{"compound": "orthorhombic MnAs2S4", "space_group": "Ibam", "method": "r2SCAN+rVV10", "theoretical density [g/cm3]": 3.17, "signed distance to the hull of all other phases (positive above) [meV per atom]": 75, "atomization energy per atom [eV atom⁻¹]": 3.49}